compound	functional	remark	log10 of the forward rate constant in s⁻¹ (200 °C, per site at unit coverages)	log10 of the forward rate constant in s⁻¹ (300 °C, per site at unit coverages)	log10 of the forward rate constant in s⁻¹ (400 °C, per site at unit coverages)	log10 of the backward rate constant in s⁻¹ (300 °C, per site at unit coverages)
CH3C(O)NCH + O → CH3C(O)NC + OH reaction with all species adsorbed on Ru(10-15)	harmonic transition-state theory on r²SCAN+rVV10//rev-vdW-DF2	the same calculation in rev-vdW-DF2 missed its lab check on barriers	-1.4	1.2	3.0	-0.7
MoCl4 + Zn → MoCl3 + ZnCl reaction with all species adsorbed on Mo(110)	harmonic transition-state theory on optB88-vdW//rev-vdW-DF2	the same calculation in rev-vdW-DF2 missed its lab check on barriers; only an estimate, as no saddle converged	4.7	6.3	7.4	13.1